Q: What does r2SCAN give for NiBi2 on a Si(110) substrate?
A: The interface energy is -0.12 J/m².

Task: estimate the a dielectric-dependent hybrid+SOC result for the KTaO3–NaTa0.75Sb0.25O3 heterointerface on SrTiO3(001).
Answer: hole barrier from the first layer into the second 0.256 eV, computed first layer's gap 3.854 eV and computed second layer's gap 4.730 eV

Task: estimate the r2SCAN+rVV10 result for a LaAsTe(100) (Pnma)/NdBO3(100) (Pnma) junction.
Answer: work of separation 0.91 J/m², shortest distance across 2.34 Å and interface dipole 0.22 eV

Task: estimate the r2SCAN with HSE06 band edges result for the Al2O3–crystalline Mo3W interface, interfacial oxygen 7 nm⁻² (remark: a learned potential made the glass; doubtful).
Answer: hole barrier 3.166 eV